We ran r²SCAN on an O atom (bonded to 2 Ga and 1 Zn; 2.97 Å from the defect) at interstitial H (charge -1; as H on metal; nearest metals Zn at 1.6 Å, Zn at 1.7 Å, Ga at 2.8 Å, Ga at 3.3 Å and Zn at 3.4 Å) in amorphous Ga-Zn oxide (Ga:Zn = 1:1) (remark: such values missed their lab check; a learned potential made the glass; usually not the lowest form at this charge; includes a lasting rearrangement of the glass) and found that its ¹⁷O C_Q is 5.79 MHz and its η (EFG) is 0.66.

When a C dangling bond (backed by three Si) near the interface of SiO2 on the polar faces of 4H-SiC (0.8 Å into the 4H-SiC from interface 2, the C face, (000-1), of 4H-SiC against SiO2, total charge 0, reaction: C-H + NH3 → C-NH2 + H2) is calculated with RPBE (remark: one path at one site in one model; not checked against measurements), the ΔE_IS relative to a lone neutral passivated DB and NH3 gas is 1.01 eV, the energy of the activated complex (ref. charge-neutral passivated site alone and free NH3) is 5.69 eV and the final-state energy relative to the isolated neutral passivated site and gas-phase NH3 is 2.63 eV.

We ran r²SCAN+rVV10 on the etch step SF4(g) → F (on 1 Ni) + SF3 (on 2 Ni and 1 O), with the surface's Ni-O parted (SF4 breaking its S-F bond) on bare NiO(100) (1.38 nm² cell) (remark: not checked against measurements; no Hubbard U; the path starts from an adduct; the saddle covers only a later part of the step) and found that its activation energy from the adsorbed state is 0.55 eV, its relative energy of the transition state, with the separated reactants as zero is -0.62 eV and its overall activation energy, taken as the largest climb from any state to a later one is 0.55 eV.

When a free-standing (0001) film of 4 cation layers cut from hexagonal (P-3m1) La2O3 (indexed on a 3.9 × 3.9 × 6.1 Å cell, 2×2 cell, with 3 × (O replaced by NH) on each face per 53 Å² cell) is calculated with PBEsol on r²SCAN+rVV10 geometries (remark: not checked against measurements; sensitive to the arrangement of H), the abs. face-to-face vacuum-level offset is 0.00 eV.